Simulation summary

Calculations on Na₇Ag₅Sb₄O₁₆ (#3) with SCAN (remark: doubtful: it includes the strain energy of another functional's geometry) yield a formation energy referenced to the P4122 phases of Ag₃SbO₄ and Na₃SbO₄ of -12.65 meV atom⁻¹. With DFT (PBEsol), we obtain for NaAg₁₁Sb₄O₁₆ (#3) (remark: doubtful: the cell and its end members may not have kept one structure) a formation energy referenced to the P4122 phases of Ag₃SbO₄ and Na₃SbO₄ of -2.147 meV atom⁻¹. Calculations on Na9Ag3Sb4O16 (P2) with HSE06 hybrid DFT (remark: doubtful: the cell and its end members may not have kept one structure) yield a formation energy referenced to the P4122 phases of Ag₃SbO₄ and Na₃SbO₄ of 6.195 meV atom⁻¹.